Zr₃Rh₂PtZn₃ (space group P6̄2m, no. 189) | DFT (r2SCAN) | imaginary dielectric function ε2 (interband only) at 0.5 eV: 117 | imaginary dielectric function ε2 (interband only) at 0.75 eV: 50 | imaginary dielectric function ε2 (interband only) at 1 eV: 40 | imaginary dielectric function ε2 (interband only) at 1.25 eV: 21 | imaginary dielectric function ε2 (interband only) at 1.5 eV: 23 | imaginary dielectric function ε2 (interband only) at 2 eV: 21